Computed values

| Crystal | Space group | Method | Result |
|---|---|---|---|
| paramontroseite VO₂ | Pnma | r²SCAN+U | rms vibrational amplitude of vanadium along a single axis at T = 0 K 0.039 Å; rms vibrational amplitude of oxygen along a single axis at T = 0 K 0.053 Å |
| MnPtGeO₆ | P-31c | r²SCAN+U | rms vibrational amplitude of manganese along a single axis at T = 0 K 0.034 Å; rms vibrational amplitude of platinum along a single axis at T = 0 K 0.024 Å; rms vibrational amplitude of germanium along a single axis at T = 0 K 0.032 Å; rms vibrational amplitude of oxygen along a single axis at T = 0 K 0.050 Å |
| AgCu₃F₇ | P-1 | DFT-r2SCAN | rms vibrational amplitude of silver along a single axis at T = 0 K 0.048 Å; rms vibrational amplitude of copper along a single axis at T = 0 K 0.048 Å; rms vibrational amplitude of fluorine along a single axis at T = 0 K 0.066 Å |
| LiBrO₄·3H₂O | P6₃mc | r²SCAN+rVV10 | rms vibrational amplitude of lithium along a single axis at T = 0 K 0.090 Å; rms vibrational amplitude of hydrogen along a single axis at T = 0 K 0.154 Å; rms vibrational amplitude of bromine along a single axis at T = 0 K 0.044 Å; rms vibrational amplitude of oxygen along a single axis at T = 0 K 0.073 Å |
| Mn₂VF₆ | P4₂/mnm | r²SCAN+U | rms vibrational amplitude of manganese along a single axis at T = 0 K 0.045 Å; rms vibrational amplitude of vanadium along a single axis at T = 0 K 0.042 Å; rms vibrational amplitude of fluorine along a single axis at T = 0 K 0.066 Å |
| Cu2Mg(PO4)2 | P1 | DFT-r2SCAN | rms vibrational amplitude of copper along a single axis at T = 0 K 0.043 Å; rms vibrational amplitude of magnesium along a single axis at T = 0 K 0.052 Å; rms vibrational amplitude of phosphorus along a single axis at T = 0 K 0.039 Å; rms vibrational amplitude of oxygen along a single axis at T = 0 K 0.056 Å |
| RbNa₂NbO₄ | I-42m | DFT-r2SCAN | rms vibrational amplitude of rubidium along a single axis at T = 0 K 0.049 Å; rms vibrational amplitude of sodium along a single axis at T = 0 K 0.067 Å; rms vibrational amplitude of niobium along a single axis at T = 0 K 0.038 Å; rms vibrational amplitude of oxygen along a single axis at T = 0 K 0.066 Å |
| LiCoPO₄ | C2/c | r²SCAN+U | rms vibrational amplitude of lithium along a single axis at T = 0 K 0.089 Å; rms vibrational amplitude of cobalt along a single axis at T = 0 K 0.041 Å; rms vibrational amplitude of phosphorus along a single axis at T = 0 K 0.039 Å; rms vibrational amplitude of oxygen along a single axis at T = 0 K 0.055 Å |
| Zn2GeAs4 | Pnma | DFT-r2SCAN | rms vibrational amplitude of zinc along a single axis at T = 0 K 0.049 Å; rms vibrational amplitude of germanium along a single axis at T = 0 K 0.041 Å; rms vibrational amplitude of arsenic along a single axis at T = 0 K 0.042 Å |
| MgPdTeO₆ | P-31c | DFT-r2SCAN | rms vibrational amplitude of magnesium along a single axis at T = 0 K 0.054 Å; rms vibrational amplitude of palladium along a single axis at T = 0 K 0.029 Å; rms vibrational amplitude of tellurium along a single axis at T = 0 K 0.028 Å; rms vibrational amplitude of oxygen along a single axis at T = 0 K 0.052 Å |
| CsPSeS₂ | Immm | r²SCAN+rVV10 | rms vibrational amplitude of cesium along a single axis at T = 0 K 0.051 Å; rms vibrational amplitude of phosphorus along a single axis at T = 0 K 0.054 Å; rms vibrational amplitude of selenium along a single axis at T = 0 K 0.051 Å; rms vibrational amplitude of sulfur along a single axis at T = 0 K 0.066 Å |
| Cs2RbMn2F7 | I4/mmm | r²SCAN+U | rms vibrational amplitude of cesium along a single axis at T = 0 K 0.044 Å; rms vibrational amplitude of rubidium along a single axis at T = 0 K 0.050 Å; rms vibrational amplitude of manganese along a single axis at T = 0 K 0.044 Å; rms vibrational amplitude of fluorine along a single axis at T = 0 K 0.070 Å |